First-principles data

When ZnGa2S2Te2 in P1 is calculated with TASK, the hole mass (harmonic mean over directions) is 0.406 m_e.
When LiBa2CuP2 in P-6m2 is calculated with DFT (LDA) (remark: doubtful: the gap is so narrow that the bands may be inverted), the hole mass (harmonic mean over directions) is 0.166 m_e.
We ran MS1 on ClHfS2Tl in P2_1/m, No. 11 (remark: doubtful) and found that its hole mass (harmonic mean over directions) is 1.006 m_e.
We ran DFT-PBEsol on Al3As3Ga2Sb2 in Imm2, No. 44 and found that its hole mass (harmonic mean over directions) is 0.140 m_e, its shear modulus (Hill average) is 35.10 GPa, its Young's modulus (Hill average) is 88.69 GPa, its Poisson's ratio (Hill average) is 0.263 and its Vickers hardness (empirical estimate) is 5.301 GPa.
We ran DFT-HSE06 on BGa2N3 in Amm2, No. 38 and found that its hole mass (harmonic mean over directions) is 2.640 m_e.
When AgCl6Cs2Ir in Fm-3m, No. 225 is calculated with DFT-r2SCAN, the hole mass (harmonic mean over directions) is 2.651 m_e.
When a free-standing 2D crystal of Hf3S5Te in P31m, No. 157 (2 layers) is calculated with rVV10, the hole mass (harmonic mean over directions) is 0.266 m_e.
When Ag2O6TeZn2 in C2/m, No. 12 is calculated with r2SCAN+D3(BJ), the hole mass (harmonic mean over directions) is 1.529 m_e.
We ran DFT-HSE06 on Br3ClCs2I2Sn in Fmm2, No. 42 (remark: doubtful) and found that its hole mass (harmonic mean over directions) is 1.094 m_e.
We ran rVV10 on a free-standing 2D crystal of H2S2Sr in P-3m1, No. 164 (2 layers) and found that its hole mass (harmonic mean over directions) is 0.777 m_e.
When BiLaO9Sc3Y in Cm, No. 8 is calculated with mBJ (remark: doubtful), the hole mass (harmonic mean over directions) is 3.106 m_e.
When Sn2ZnO3 in Pmmn is calculated with optB86b-vdW, the hole mass (harmonic mean over directions) is 0.587 m_e.
When NaLi2Rh3S6 in R-3 is calculated with AM05, the hole mass (harmonic mean over directions) is 1.260 m_e, the shear modulus (Hill average) is 38.63 GPa, the Young's modulus (Hill average) is 98.58 GPa, the highest zone-centre vibration of the computed cell is 366.4 cm⁻¹, the energy of mixing from LiRhS2 and NaRhS2 in the P-3m1 structure is 14.62 meV/atom and the Poisson's ratio (Hill average) is 0.276.
When AlNbO4 in C2/c is calculated with LAK, the hole mass (harmonic mean over directions) is 1.159 m_e.
When barium bismuth oxyborate in C2/m, No. 12 is calculated with DFT-r2SCAN (remark: doubtful), the hole mass (harmonic mean over directions) is 3.024 m_e.
When As2OS2 in P1, No. 1 is calculated with r2SCAN+rVV10, the hole mass (harmonic mean over directions) is 0.503 m_e.
When Hf3ZrSn2S4Se8 in Cm is calculated with rev-vdW-DF2 (remark: doubtful: the gap is so narrow that the bands may be inverted), the hole mass (harmonic mean over directions) is 0.269 m_e.
We ran DFT-r2SCAN on CaAl2Se2Te2 in Cccm and found that its hole mass (harmonic mean over directions) is 0.539 m_e.
We ran SOGGA11 on CsK2Pt2RbTe4 in C2, No. 5 (remark: doubtful) and found that its hole mass (harmonic mean over directions) is 1.112 m_e.
When Ca5MgS6 in C2/m, No. 12 is calculated with DFT-HSE06, the hole mass (harmonic mean over directions) is 0.498 m_e.
We ran DFT-HSE06 on O4SbTl in Cmmm, No. 65 (remark: doubtful) and found that its hole mass (harmonic mean over directions) is 1.197 m_e.
We ran r2SCAN+rVV10 on Na2PS4Tl in I-42m, No. 121 (remark: doubtful) and found that its hole mass (harmonic mean over directions) is 0.744 m_e.
When Ge3N4O3Y2 in P-42_1m, No. 113 is calculated with r2SCAN+D3(BJ), the hole mass (harmonic mean over directions) is 1.843 m_e.
When FrNa2S4Sb in I-42m, No. 121 is calculated with DFT-PBEsol, the hole mass (harmonic mean over directions) is 1.321 m_e, the shear modulus (Hill average) is 8.74 GPa, the Young's modulus (Hill average) is 23.08 GPa, the elastic constant C11 is 42.74 GPa and the elastic constant C12 is 20.50 GPa.
When AsCrS4 in C2/m, No. 12 is calculated with PBEsol+U+SOC (remark: doubtful), the hole mass (harmonic mean over directions) is 1.581 m_e.
We ran rVV10 on a free-standing 2D crystal of magnesium iodide in R-3m, No. 166 (1 layer) and found that its hole mass (harmonic mean over directions) is 0.594 m_e.
When a free-standing 2D crystal of HfS2Se2Zr in Cm, No. 8 (2 layers) is calculated with rVV10, the hole mass (harmonic mean over directions) is 0.222 m_e.
We ran HSE06+D3 on a free-standing 2D crystal of I4LiSc in C2/m, No. 12 (2 layers) (remark: doubtful) and found that its hole mass (harmonic mean over directions) is 0.725 m_e.
We ran DFT (LDA) on bismuth scandate in R3c, No. 161 (remark: doubtful) and found that its hole mass (harmonic mean over directions) is 1.909 m_e.
When niobium pentoxide in C2/m, No. 12 is calculated with GLLB-SC (remark: doubtful: a label or description may not fit the structure that was computed), the hole mass (harmonic mean over directions) is 1.525 m_e.
When Cr2Cu2S6Sb in C2/m, No. 12 is calculated with DFT-PBEsol, the hole mass (harmonic mean over directions) is 0.683 m_e, the shear modulus (Hill average) is 15.97 GPa, the Young's modulus (Hill average) is 44.00 GPa, the highest zone-centre vibration of the computed cell is 439.9 cm⁻¹, the largest spin moment on one atom is 2.508 μB and the Poisson's ratio (Hill average) is 0.378.
We ran DFT-r2SCAN on Cd3HgS2SeTe in Amm2 (remark: doubtful: the gap is so narrow that the bands may be inverted) and found that its hole mass (harmonic mean over directions) is 0.165 m_e.